GGA-PBEsol gives the YNi₂Ge(101̄0) surface [P6₃/mmc, hexagonal] (10.5 Å film) a surface formation energy of 2.0 J/m^2.
r²SCAN+rVV10 gives Bi_Sb (3-fold site) in Sb₂AsSe₂ [C2/m, monoclinic] (1 in 12) (remark: doubtful: it includes the strain energy of another functional's geometry) a substitution energy of -0.1 eV.